DFT results

transition-state theory on r²SCAN+rVV10 predicts that the reaction H2 → H* + H* (dissociative adsorption) on bare a-InGaZnO4 (computational cell spanning 1.16 nm^2) (remark: this method missed its lab check on barriers; one patch of a glass that a learned potential made) has a log10(r/s⁻¹) per free site from the gas at 1 Torr and 100 °C of 3.9, a log10(r/s⁻¹) per free site from the gas at 1 Torr and 200 °C of 3.8, a log10(r/s⁻¹) per free site from the gas at 1 Torr and 300 °C of 3.7, a log10(r/s⁻¹) per free site from the gas at 1 Torr and 400 °C of 3.7, a log10(k/s⁻¹) from the adsorbed state at 100 °C of 9.4 and a log10(k/s⁻¹) from the adsorbed state at 200 °C of 9.8.